First-principles data

Q: What does DFT-HSE06 give for As_i in hafnium(IV) silicate (I41/amd)?
A: The closest arsenic–oxygen distance, charge state +5 is 1.63 Å, the closest arsenic–oxygen distance, charge state +3 is 1.72 Å, the closest arsenic–oxygen distance, charge state +1 is 1.95 Å, the closest arsenic–oxygen distance, charge state -1 is 2.01 Å, the closest arsenic–silicon distance, charge state -3 is 2.20 Å and the closest arsenic–silicon distance, charge state -5 is 2.17 Å.

Task: estimate the DFT-HSE06 result for As_O in Aurivillius-phase strontium bismuth tantalum oxide (Cmc21) (site 8b, first coordination shell 1 × Ta, average site–Ta distance 1.89 Å) (remark: this charge state isn't settled).
Answer: closest arsenic–oxygen distance, charge state +7 1.67 Å, distance of the As atom from the lattice site, charge +7 1.67 Å, closest arsenic–oxygen distance, charge state +3 1.77 Å, distance of the As atom from the lattice site, charge +3 1.26 Å, closest arsenic–tantalum distance, charge state -1 2.50 Å and distance of the As atom from the lattice site, charge -1 0.75 Å